First-principles data

HSE06 run on interstitial Cu at the Σ7 (321)[-111] symmetric tilt grain boundary in diamond-cubic Si, q = +1, 1 solute atom per 1.66 nm² (remark: not checked against measurements; no finite-size charge correction) finished: minimum segregation energy over all sites, relative to an interstitial site in bulk Si (negative if bound) = -0.47 eV
optB88-vdW//rev-vdW-DF2 run on the reaction PtF6* + SiH3* → PtF5* + SiH3F* on Si-terminated PtSi(011) (axes b < a < c) (remark: the same calculation in rev-vdW-DF2 missed its lab check; no saddle, as the path falls straight to the products; further bonds break past the saddle) finished: energy barrier of the proposed pathway from the isolated adsorbed reactants = 0.47 eV
RPBE//rev-vdW-DF2 run on splitting of chemisorbed CHNH into adsorbed CNH and a hydrogen adatom on Al-terminated θ-CuAl₂(001) (remark: not checked against measurements) finished: reaction energy at infinite separation of the adsorbed species = 1.03 eV
optB88-vdW//rev-vdW-DF2 run on the reaction CH3C(CH)O* → CH3CO* + CH* on W(110) (remark: the same calculation in rev-vdW-DF2 missed its lab check) finished: activation energy (Ea) relative to the adsorbed reactant state = 0.51 eV
r2SCAN-D4//ωB97X-D3(BJ) run on gas-phase electron-impact dissociative ionization PtI + e⁻ → I⁺ + Pt + 2e⁻ (remark: not checked against measurements; includes a large, rough spin-orbit shift; a ground state's spin is unsure) finished: thermodynamic threshold energy at 0 K = 12.99 eV
ωB97M-V/SMD//B3LYP-D4 run on aqueous cleavage of the Zn-O bond of Zn(OH)(H2O)2-OGa(OH)2(H2O) (a cluster model of an oxide of In, Ga, Zn or Sn, such as IGZO or ITO) by acid hydrolysis with H3O⁺, 3 extra explicit H2O, [etchant] = 1 M, hydrolysis pathway (remark: this method missed its lab check; the metal has fewer neighbors than in many solids, so may react far more easily than its film; the metal may hold too few waters; ωB97M-V's barriers on metals are below measured ones; forms with a further bridge, which can be much lower, were left out) finished: Gibbs energy of activation at 25 °C taken as the largest increase from the reactants or any preceding minimum = 21.1 kJ/mol, log10 of the reaction rate per bond in 1/s from the Eyring equation at 25 °C with 1 M etchant = 9.1
HSE06-D3(BJ)//r2SCAN+rVV10 run on (0001) surface of β-Si₃N₄ terminated by NH₂ (6.0 nm⁻²) and NH (6.0 nm⁻²), etch step (*N)2(*NH)SiBr + HF(g) → (*N)2SiBrF···*NH2 (HF adding across the Si-N back bond (to *NH)), A_cell = 1.50 nm² (remark: not checked against measurements) finished: E_ads of the reactant (negative if bound) = -0.62 eV
r2SCAN+rVV10 run on amorphous SiO2 with 4.1 OH per nm², reaction O-H* + (O)2WF4* → (O)3WF3* + HF (later ligand exchange; following O-H* + WF6 → O-WF5* + HF and then O-H* + O-WF5* → (O)2WF4* + HF; the grafted W is bonded to two O of the surface), 1.45 nm² cell (remark: may be largely strain; one patch of a glass that a learned potential made) finished: ΔZPE of reaction (to separated products) = -0.11 eV
ωB97M-V//ωB97X-D3(BJ) run on homogeneous gas-phase protolytic reaction between SiH₂Cl₂ and CH₃OH producing SiH₂ClOCH₃ and HCl (remark: this method missed its lab check on activation energies; part of the path wasn't followed, so the barrier may be higher) finished: enthalpic barrier at 298 K from infinitely separated reactants along the singlet reaction path = 34.7 kJ/mol
ωB97M-V//r2SCAN+rVV10 run on atomic O adsorbed on hydroxylated monoclinic HfO2(-111), with 2.3 terminal OH, 2.3 bridging OH and 2.3 H2O per nm², coverage of 0.76 nm⁻² (remark: not checked against measurements) finished: binding energy to the surface (negative if bound) = -2.31 eV, adsorption energy referenced to half a gas-phase O₂ molecule = 0.36 eV
ωB97X-D3(BJ) run on gaseous PH2(SiH3)⁺, doublet, cation of: (silyl)phosphine finished: center–ligand internuclear distance R(P–H) = 1.402 angstrom, internuclear separation R(P–Si) = 2.306 angstrom, hydrogen–phosphorus–hydrogen angle = 107 deg, min ∠H-P-Si = 119 deg, largest angle subtended at P by H and Si = 120 deg
r2SCAN run on zinc monoxide, migration of the Ni(Zn)–V(Zn) pair, path: the lowest for long-range travel within one plane, charge -2 (remark: a rival form or path lies close; the supercell may bias an open shell's anisotropy; not checked against measurements) finished: minimum eigenvalue of ΔPij = Pij(saddle) − ⟨Pij(ground state)⟩, averaged over orientations, P being the elastic dipole tensor (positive for expansion) = -10.0 eV, intermediate principal value of the saddle-point elastic dipole tensor relative to the orientation-averaged ground state (positive = expansive) = -4.9 eV, highest principal value of the activation elastic dipole tensor (saddle point minus orientation-averaged ground state, positive for expansion) = -1.7 eV